Simulation summary

When AlBr* → Al* + Br* on Mo(110) is calculated with r2SCAN+rVV10//rev-vdW-DF2 (remark: the same calculation in rev-vdW-DF2 missed its lab check; an earlier saddle may be higher; the saddle is mainly another motion than the bond's breaking), the activation barrier from the adsorbed reactant is 0.10 eV and the energy of the transition state relative to the gas-phase reactant is -3.12 eV.

We ran HSE06 on SrCd2Ga2 in I4/mmm (r2SCAN structure) and found that its product ρλ of resistivity and mean free path (constant mean free path, along a) is 17.4 ×10⁻¹⁶ Ω m², its product ρλ of resistivity and mean free path (constant mean free path, along c) is 11.3 ×10⁻¹⁶ Ω m² and its product ρλ of resistivity and mean free path (constant mean free path, from the conductivity's mean over directions) is 14.7 ×10⁻¹⁶ Ω m².

When the etch step HBr(g) → Br (on 1 Al) + H (on 1 O) (HBr splitting its H-Br bond, starting over Al and O) on amorphous Al2O3 with 7.2 F per nm² (1.11 nm² cell) is calculated with RPBE//r2SCAN+rVV10 (remark: not checked against measurements; one patch of a glass that a learned potential made; the surface is metastable, as it has a lower form), the adsorption energy before reaction (negative if bound) is -0.23 eV.

When the Li-vacancy pair (Li_Zn–V_O) in IGZO (InGaZnO4) in P2/m (with its cations ordered, on the O site with 3 In + 1 Zn neighbours at a mean 2.12 Å, net spin 1 μB at charge 0 and 0 μB at charge -1) is calculated with HSE06 (remark: one charge is never the lowest (negative U); such values missed their lab check), the emission width at 0 K (hole capture at charge -1) is 0.44 eV.

We ran r²SCAN on a freestanding 1.14-nm-thick (100)-oriented thin film of metallic rhodium (Rh) in Fm-3m (6 atomic layers, with 6.9 O atoms/nm² adsorbed in an ordered layer on the top face, 300 K, current along [011]) (remark: not checked against measurements) and found that its ballistic conductance per width is 18.9 G₀/nm, its ballistic conductance per cross-sectional area is 1.28 ×10¹⁵ S/m², its ratio to the bulk's ballistic conductance per area is 0.555, its ratio to the bulk's conductivity (at the same constant relaxation time) is 0.353 and its ratio to the clean film's ballistic conductance (along the same crystal direction) is 0.696.

When Tl substituting for In at an intrinsic stacking fault (ISF) on (111) in indium(III) arsenide (InAs) in F-43m (charge 0) is calculated with r2SCAN (VASP), the relaxation volume (far from the fault) is 3.3 Å³.

We ran HSE06 on r2SCAN+rVV10 geometries on a free-standing (011) slab of polar orthorhombic (Pca21) ZrO2 with 8 cation layers (polar axis c, at -1.5% biaxial strain, bare, faces named by its polarization as cut) (remark: not checked against measurements; the film left that phase as it relaxed, and what it became depends on the search) and found that its excess energy per surface area (mean of both faces, relative to the equally strained crystal) is 1.124 J/m², its energy relative to the bulk monoclinic (P21/c) phase without strain is 399.4 meV per cation and its vacuum level at the polarization's positive face minus that at its negative face is 0.00 eV.

We ran RPBE//rev-vdW-DF2 on the elementary step AlFI2* → AlFI* + I* at the Al/Ni-terminated (110) surface of NiAl and found that its energy of the transition state relative to the gas-phase reactant is -0.97 eV.